With binary-encounter-Bethe (BEB) theory on Hartree-Fock orbitals with an ωB97M-V threshold, we obtain for gaseous GeBr2 (name: dibromogermylene) (remark: not checked against measurements) a peak total electron-impact ionisation cross-section of 11.5 Å² and an electron kinetic energy at the ionisation cross-section peak (E_peak) of 58 eV.

With B2GP-PLYP-D3(BJ)//ωB97X-D3(BJ), we obtain for the gas-phase dissociative ionization e⁻ + IrCp(C2Me2) → IrCp + MeC≡CMe⁺ + 2 e⁻ (C2Me2: 2-butyne) (remark: not checked against measurements) a thermochemical threshold at 0 K of 13.98 eV.

With r2SCAN+rVV10, we obtain for one V atom on a free-standing pristine PtSe₂ monolayer with the octahedral 1T structure (at the transition state for passing through) a distance from the sheet's mid-plane of 1.89 Å, a Bader charge on the V atom of 1.16 e, a Hirshfeld atomic spin moment, V of 2.68 μ_B, a net magnetic moment (spin) of 3 μ_B, a shortest V–Se distance d_min of 2.33 Å and a shortest V–Pt distance d_min of 2.47 Å.

Calculations on the B–vacancy pair in c-Si (charge +1, C3v symmetry) with RPBE at r2SCAN's lattice yield a mean B–Si distance over 3 neighbors of the defect B atom in a 64-site cell with one k-point of 2.039 Å.

Calculations on the reaction Ru(tmm)(CO)3* → Ru(CH2C(CH)CH2)(CO)3* + H* on Ru/Si-terminated CsCl-type RuSi(110) precovered with 2.4 tmm per nm² (1.7 nm² cell, tmm: trimethylenemethane) with harmonic transition-state theory on optB88-vdW//rev-vdW-DF2 (remark: the same calculation in rev-vdW-DF2 missed its lab check on clean surfaces' barriers; may be too fast, as any rise to the separated fragments isn't counted) yield a log10 of the forward rate constant in s⁻¹ at 200 °C of -0.5, a log10 of the forward rate constant in s⁻¹ at 300 °C of 1.7, a log10 of the forward rate constant in s⁻¹ at 400 °C of 3.3 and a log10 of the unblocked reaction probability per gas-surface encounter at 300 °C (no blocking by the layer) of -8.9.

With r2SCAN ΔSCF on r2SCAN+rVV10 geometries, we obtain for a Cl atom (in Cl4Si2; bonded to Si; one of 4 alike) of the adsorbed product of the step O-H* + O-Si(SiCl3)Cl2* → (O)2Si(SiCl3)Cl* + HCl (earlier: Si2Cl6 binds at O-H and loses Cl as HCl; SiCl3 = trichlorosilyl) on am-InGaZnO₄ with a surface OH concentration of 6.9 per nm² (coverage 0.86 per nm²) (remark: its lab check passed, but had no case like this; one small patch, and a learned potential made the glass; the surface is metastable, as it has a lower form; the product may have lower forms) a Cl 2p3/2 binding energy (referenced to the vacuum level of the adsorbate-free surface, calibrated to one measured line) of 205.22 eV.

With HSE06 on r2SCAN geometries, we obtain for a Ga atom (bonded to 4 O; 3.51 Å from the defect) at interstitial H (charge -1; as H on metal; nearest metals Zn at 1.6 Å, Zn at 1.7 Å, Zn at 2.9 Å, Ga at 3.0 Å and Zn at 3.2 Å) in amorphous Ga-Zn oxide (Ga:Zn = 1:2) (remark: such values missed their lab check; a learned potential made the glass; usually not the lowest form at this charge) a nuclear quadrupole coupling constant C_Q of ⁷¹Ga of 17.5 MHz.

Calculations on W-site Co impurity at the screw dislocation (b = 1/2⟨111⟩) in W (space group Im3̄m) (Burgers vector 1/2⟨111⟩, line along ⟨111⟩, one defect per 8.2 Å of line) with GGA-PBEsol yield a distance between Co and its closest neighboring atom at the core of 2.54 Å, a Loewdin partial charge of the cobalt atom at the dislocation core of 0.38 e, a separation between the most favourable binding site and the centre of the dislocation core of 1.6 Å and an excess Voronoi volume of the lowest-energy site, evaluated in the undecorated dislocation core of 3.4 %.

Calculations on a defect pair of the Si vacancy and interstitial H in zinc-blende Si₀.₅Ge₀.₅ (an ordered alloy, charge +1, atom: Si with 4 Ge at 2.40 to 2.44 Å, 3.8 Å from the defect) with r2SCAN ΔSCF (remark: such values missed their lab check; one k-point can split like atoms by about 0.3 eV; the frozen core may make Si's shifts 10 to 20% too large) yield an initial-state term of ΔEB(Si 2p) (defective minus perfect crystal) of 0.26 eV.

Calculations on the reaction C6H6N* + H2O → aniline + OH* at a full inhibitor layer of aniline (bound by aniline + OH* → C6H6N* + H2O; 2.3 per nm²) on hydroxylated monoclinic ZrO2(-111), with 4.5 bridging OH per nm² (1.33 nm² cell, gas at 10 Pa) with transition-state theory on HSE06-D3(BJ)//r2SCAN+rVV10 (remark: r2SCAN+rVV10 missed its lab check on layers' densities and losses) yield an Arrhenius activation energy of the reaction from the adsorbed state at 250 °C of 0.31 eV, a log k (base 10, k in s⁻¹) for the surface reaction from the adsorbed state at 250 °C of 9.8, a base-10 logarithm of the reverse rate coefficient in s⁻¹ at 250 °C of 9.0, an Arrhenius activation energy for product desorption into the gas phase at 250 °C of 1.31 eV, a log10 k in s⁻¹ for the product desorption step at 250 °C of 5.8 and a base-10 logarithm of the reactive sticking coefficient, 250 °C of -2.2.

Calculations on the gas-phase dissociative ionization e⁻ + ZnEt(NiPr2) → ZnEt⁺ + NiPr2 + 2 e⁻ with PBE0-D3(BJ)//ωB97X-D3(BJ) (remark: not checked against measurements) yield a thermochemical threshold at 0 K of 9.88 eV.

With RPBE on rescaled r2SCAN geometries, we obtain for a free-standing 1.04 nm diameter [110] nanowire of Au (space group Fm-3m) (14 atoms per repeat) (remark: this method missed its lab check on elements' work functions) a workfunction ϕ of 4.90 eV.

With DD-PBE0 on HSE06 geometries, we obtain for antisite Ga on the N sublattice in hexagonal GaN (charge +3, spin 1/2, about Cs symmetry, nucleus: Ga with 3 N at 1.89 Å, 3.38 Å from the atom with the most spin) (remark: this charge is never the stable one) a CQ(⁶⁹Ga) of 88.9 MHz and a N↑ − N↓ in the atom's Voronoi cell of 0.036 electrons.

With r2SCAN+rVV10, we obtain for h-BN-like AlN with 16.7% Gd substitution on the cation sublattice, layers constrained to be planar (clamped to the wurtzite phase's (0001) plane at +1% biaxial strain, one quasi-random Al40Gd8N48 cell) an effective coordination number around Al of 3.5, an average bond length of Al of 1.858 Å, an effective coordination number around Gd of 4.4, an average bond length of Gd of 2.211 Å, an effective coordination number around N of 3.2 and an average bond length of N of 1.870 Å.

Calculations on an O atom (bonded to 1 In, 1 Ga and 1 Zn; 3.20 Å from the defect) at an O vacancy (charge +2; the missing O was bonded to 2 In and 1 Ga; nearest metals Ga at 2.2 Å, In at 2.5 Å, In at 2.6 Å, Ga at 3.1 Å and In at 3.4 Å) in amorphous In-Ga-Zn oxide (In:Ga:Zn = 1:4:1) with r²SCAN (remark: not checked against measurements; a learned potential made the glass; without the cell's charged background, about 0.2 eV higher per unit of positive charge; with the core hole its sign may differ) yield an initial-state oxygen 1s core-electron binding energy minus its mean value in the film without defects of 0.34 eV and an initial-state ΔBE(O 1s) vs. the same atom without the defect of 0.65 eV.

Calculations on the first transition state in the aqueous cleavage of the Ti-N bond of Ti(OH)3-NH2 (a cluster model of the oxidised surface of a nitride of Ti) by HF with H3O⁺ (3 further explicit waters, etchant at 1 mol/L, its parts already together, a path on which the metal first binds the new group; at this point: Ti-F forms and 2 H transfers) with ωB97M-V/SMD//B3LYP-D4 yield a WBI(Ti–N_leaving) of 0.40, a q_IAO(central Ti) of 1.41 e, a net atomic charge of the leaving N from IAO population analysis of -0.78 e and a Wiberg bond order of the Ti–F bond being formed of 0.12.

With r2SCAN with semicore states, we obtain for a Ga atom (bonded to 5 O at 1.84 to 2.14 Å) in amorphous Ga-Zn oxide (Ga:Zn = 1:1) (defect-free, quenched sample 2) (remark: such values missed their lab check; a learned potential made the glass) a nuclear quadrupole coupling constant C_Q of ⁷¹Ga of -14.8 MHz.

With r2SCAN + a Boltzmann size-effect model, we obtain for YNi₄B (space group P6/mmm) ((10-10) top surface, current along [-12-10], single crystal with fully diffuse surfaces) (remark: not checked against measurements; its bulk resistivity comes from a calculation that missed its lab check) a square-wire resistivity at 295 K and 5 nm linewidth of 67.9 μΩ-cm, a square-wire resistivity at 295 K and 10 nm linewidth of 48.6 μΩ-cm and a square-wire resistivity at 295 K and 20 nm linewidth of 38.5 μΩ-cm.

With DD-r2SCAN, we obtain for the B vacancy in zinc-blende BAs (net spin 1 μB at charge -2 and 0 μB at charge -3) a generalised configuration coordinate offset ΔQ between the -2 and -3 charge states of 1.39 amu^½ Å and a largest atomic displacement between the -2 and -3 charge states of 0.08 Å.

Calculations on the reaction NH2* + butanal → N=C4H8* + H2O on AlN(0001) surface terminated by NH₂ on three quarters of the top Al and by NH₃ on the remaining quarter (1.00 nm² cell) with optB88-vdW//r2SCAN+rVV10 (remark: r2SCAN+rVV10 missed its lab check on barriers; a higher saddle may lie on the way; a lower path may exist; other bonds change too; the polar slab has an unscreened field) yield an apparent barrier (transition state vs. separated reactants) of 1.59 eV.

Calculations on BuOH adsorbed on bare θ-TaN(0001), ending in Ta (coverage 1.12 per nm², intact) with r2SCAN+rVV10 (remark: the surface is metastable, as it has a lower form; at best metastable, as a reacted form is lower in r2SCAN+rVV10) yield a Bader charge on the adsorbate (net, positive for electron loss) of -0.08 e and a work function shift upon adsorption of -1.38 eV.

With r2SCAN+rVV10, we obtain for the ligand transfer O* + NbCl5 → O-NbCl4* + Cl*, which hands Cl to a top In atom (originally bonded to 5 O) on bare bixbyite In2O3(111) (1.78 nm² cell) a QTAIM charge of the reacting In atom in the transition state of 1.92 e, a QTAIM charge of the reacting O atom in the transition state of -1.25 e, a QTAIM charge of the reacting Nb atom in the transition state of 2.52 e and a QTAIM charge of the reacting Cl atom in the transition state of -0.60 e.

Calculations on GaAs (space group F4̄3m) (in tension along [110], other stresses relaxed) with r²SCAN yield a relative change in volume ΔV/V0 under 30% tensile strain of 8.5 % and a relative change in volume ΔV/V0 under 32.5% tensile strain of 7.0 %.

Calculations on a Ge-for-Ga substitution in 3C-GaP with HSE (remark: a lower state may be missing; a charge may not be stable; a further charge may be stable; this method missed its lab check) yield a lowest stable defect charge state of -1 e.